| crystal | symmetry | case | method | remark | result |
|---|---|---|---|---|---|
| monoclinic MnFeNi2 | C2/m | +2% strain applied along the [100] axis | DFT-PBE | not the ground state | electronic density of states near the Fermi level (within about 0.2 eV) 1.486 states/eV per atom; avg. Fermi velocity v_F 2.234 10⁵ m/s; degree of spin polarisation around E_F 3.66 %; maximum spin magnetic moment on a single atom 2.155 μB; elastic strain energy 3.719 meV per atom; uniaxial stress (+ tensile, − compressive) 5.474 GPa |
| orthorhombic Al4NSb3 | Cmmm | - | DFT (LDA) | doubtful: it relaxed to a cell whose proportions differ from the given one's by over 8% | average volume per atom 18.6 Å^3/atom |
| tetragonal MnFe2Pd2Ni7 | P4mm | (001) in-plane biaxial strain of -1% | DFT-PBEsol | - | a-axis length 3.562 Å; unit-cell parameter c 10.78 Å; ρ_calc 9.599 g/cm3; mean nearest-neighbour (NN) spacing 2.482 Å; min. Fe–1NN distance 2.440 Å; distance from iron to the furthest atom in its first coordination sphere 2.579 Å |
| orthorhombic TaNbRu5Pt | Pmm2 | (001) in-plane biaxial strain of -1% | DFT-PBEsol | - | average volume per atom 14.3 Å^3/atom |
| InAg3O2 | R-3m | at 7.5 GPa | DFT-PBEsol | - | a-axis length 5.826 Å; unit-cell parameter c 10.11 Å; ρ_calc 7.891 g/cm3; mean nearest-neighbour (NN) spacing 2.081 Å; mean distance d_avg of the 2 nearest atoms from the Ag site 2.062 Å |
| hexagonal Ga2AlAs3 | P6_3mc | - | HSE06@PBE | - | computed energy band gap 1.20 eV |
| trigonal MgCdZn2O4 | P3m1 | (11-20) in-plane biaxial strain of +2% | DFT-PBEsol | - | a-axis length 3.346 Å; unit-cell parameter c 11.05 Å; ρ_calc 5.250 g/cm3; mean nearest-neighbour (NN) spacing 2.004 Å; min. Mg–1NN distance 1.975 Å; distance from magnesium to the furthest atom in its first coordination sphere 2.012 Å |
| stannite Cu2HgGeS4 | - | (001) in-plane biaxial strain of +2.25% | DFT-PBEsol | - | elastic strain energy 4.881 meV per atom; average in-plane normal stress (+ tensile, − compressive) 1.774 GPa |